SOGGA predicts that La2PtPdP2 (space group P-6m2) has a volume of 20.2 Å³/atom.
HSE06 predicts that CsInMo2O8 (space group P-3m1) has a theoretical smallest direct gap of 5.889 eV.